Computed values

[r2SCAN ΔSCF on r2SCAN+rVV10 geometries] pristine p(2×2)-reconstructed Ge(100) with buckled dimers, surface Ge atom (bonded to 3 Ge; 0.8 Å below the surface's top heavy atom; one of 4 alike) (remark: a 3p hole stands in for the 3d one; less sure, as electrons probably drifted into a level that the hole pulls down): core-level Ge 3d5/2 binding energy (from the vacuum level, calibrated to one measured line) = 33.86 eV, core-level Ge 3d5/2 binding-energy shift (relative to the substrate's own line) = 0.06 eV, final-state (screening) part of the Ge 3d5/2 shift (relative to the substrate's own line) = -0.25 eV
[HSE06 + transition-state theory with a kT/h prefactor] unsaturated bond on a Ga atom bonded to three N atoms, close to the interface of Al2O3 on Al0.25Ga0.75N(0001), 0.9 Å into the Al0.25Ga0.75N from interface 1, the Ga face, (0001), of Al0.25Ga0.75N against Al2O3, total charge 0, reaction: Ga• + HCl → Ga-Cl + H (remark: one path at one site in one model; not checked against measurements): log10 of the zero-point-corrected reverse rate per second (at 125 °C) = 5.2, log10 of the zero-point-corrected reverse rate per second (at 400 °C) = 8.6
[HSE06 on r2SCAN geometries] amorphous In-Ga-Zn-O (In:Ga:Zn = 2:2:1), O atom (bonded to 1 In, 1 Ga and 2 Zn at 1.89 to 2.33 Å), defect-free, melt-quenched sample 2 (remark: such values missed their lab check; a learned potential made the glass): quadrupole coupling C_Q of ¹⁷O = 1.83 MHz
[r2SCAN + defect scattering theory] CuAl (space group C2/m), Cu vacancy, the 2a Cu site, cell with β = 125° (remark: not checked against measurements): residual resistivity in the dilute limit (averaged over directions) = 3.73 μΩ cm per at.%, residual resistivity in the dilute limit (along a) = 4.63 μΩ cm per at.%, residual resistivity in the dilute limit (along b) = 3.51 μΩ cm per at.%, residual resistivity in the dilute limit (along c) = 3.25 μΩ cm per at.%
[rev-vdW-DF2//r2SCAN+rVV10] bare Cu(111), dicarbonyl(methylcyclopentadienyl)(nitrosyl)molybdenum adsorbed, 0.88 nm² cell (remark: this method missed its lab check on desorption): molecular adsorption energy (negative if bound) = -0.74 eV
[harmonic transition-state theory on r2SCAN+rVV10//rev-vdW-DF2] surface step SiHOC(CH3)(CHC(CH3)(O))* → SiOC(CH3)(CHC(CH3)(O))* + H* on the Ru(10-15) surface (remark: the same calculation in rev-vdW-DF2 missed its lab check on barriers): log10 of the backward rate constant in s⁻¹ (300 °C, per site at unit coverages) = 5.5
[optB88-vdW//rev-vdW-DF2] reaction Nb(N(CH3)2)2* + H* → Nb(N(CH3)2)* + HN(CH3)2* on Si-terminated NbSi2(10-12) (remark: this method puts whole depositions too far uphill): reaction energy (each species adsorbed separately) = 0.44 eV
[ωB97M-V/C-PCM//B3LYP-D4 with no outer waters and a literature proton hydration energy] the aqueous half-reaction [Ru(C2H4NO2)(H2O)4]²⁺ + e⁻ ⇌ [Ru(C2H4NO2)(H2O)4]⁺, ligand, in any protonation state: glycinate (remark: the same calculation in ωB97M-V/SMD missed its lab check): standard reduction potential vs SHE = 0.89 V